Measurements on Mg2Pb (Fm-3m) find a shear modulus of 28.3 GPa, a Young's modulus of 68.2 GPa, a Poisson's ratio of 0.21, a C11 of 71.7 GPa and a C12 of 22.1 GPa. With OFR2, we obtain for antifluorite Mg2Pb an isotropic shear modulus of 31.7 GPa, an isotropic Young's modulus of 75.5 GPa, an isotropic Poisson's ratio of 0.190, an elastic constant C11 of 75.8 GPa, an elastic constant C12 of 23.0 GPa and an elastic constant C13 of 23.0 GPa.
Measurements on GdPdBi (F-43m) find a Young's modulus of 102 GPa (half-Heusler, polycrystal, spark plasma sintered, PEM). Calculations on GdPdBi (space group F-43m) with vdW-DF2 yield an isotropic shear modulus of 24.5 GPa, an isotropic Young's modulus of 64.5 GPa, an isotropic Poisson's ratio of 0.319, an elastic constant C11 of 89.4 GPa, an elastic constant C12 of 44.4 GPa and an elastic constant C13 of 44.4 GPa.